m-hafnium oxide, N on the O site, on the O site with 3 Hf neighbours at a mean 2.08 Å, net spin 1 μB at charge 0 and 0 μB at charge -1, in a metastable form at charge -1 by DD-r2SCAN (remark: one charge is never the lowest (negative U); the host also self-traps holes; such values missed their lab check) -> vertical emission energy for radiative capture of a hole by the defect in charge state -1 1.48 eV, vertical optical transition energy for hole ionization at q = 0 3.92 eV